With PBEsol, we obtain for HfPtPd₂ (space group I4/mmm, No. 139) an elastic stiffness c13 of 171.6 GPa, an elastic stiffness c33 of 297.6 GPa, an elastic stiffness c44 of 113.2 GPa, a ν_VRH of 0.317, a longitudinal sound velocity v_l (polycrystalline) of 4.647 km/s and a polycrystalline shear wave velocity of 2.408 km/s.
Calculations on a neutral zirconium-on-zinc antisite defect (ZrZn) in Zr₂PdZn₂ (space group P4/mbm, No. 127) (30-site supercell) with WC yield a DOS within ~0.4 eV of E_F of 0.729 states/eV per atom.
Calculations on the (11-20) surface of CsLiTeCl6 (space group P312) (6.6 Å film) with PBEsol yield an EA of 4.98 eV.
With rSCAN, we obtain for the (11-20) surface of LaTlSeTe (space group R3m) (11.2 Å film) (remark: doubtful: it includes the strain energy of another functional's geometry) a surface energy σ of 0.54 J m-2.
Calculations on Mn₂TiS₄ (space group Cm, No. 8) with PBEsol+DMFT yield a maximum PM-phase persistent d-shell moment of 2.257 μ_B and a largest unscreened (instantaneous) d-shell local moment of 2.761 μ_B.
Calculations on a (010) film of AgAuCuSn (about 9 Å thick (on the ordered crystal's own axes), with In for the outermost Ag) with HSE06 yield a calculated bandgap of 0.00 eV.
With PET-OMat-S (machine-learned potential), we obtain for Ge₆Si₅C (space group Cm, No. 8) a volume per atom of 20.2 A^3/atom.
Calculations on a cadmium-for-aluminum substitution (CdAl) (14-fold site) in ScTiNi₄Al₂ (space group P4/mmm, No. 123) (1 out of 8) with r2SCAN yield an energy of substitution of 1.21 eV.
Calculations on a (100)-oriented ZrTiSi₄ surface (space group Pmma, No. 51) (7.2 Å slab) with HSE06 yield a DOS within ~0.2 eV of E_F of 0.299 states/eV per atom.
Calculations on W₆Ni₇ (space group R3̄m, No. 166) with r²SCAN+rVV10 yield a heat of formation of 0.01 eV/atom.
Calculations on the (100) surface of Ni3Cu4 (space group C2/m) (16.1 Å film) with r²SCAN+rVV10 yield a surface energy σ of 2.53 J m-2.
With LDA, we obtain for a (100)-oriented TaMo surface (space group P4/nmm, No. 129) (9.6 Å slab) (remark: doubtful: it includes the strain energy of another functional's geometry) a surface energy σ of 3.90 J m-2.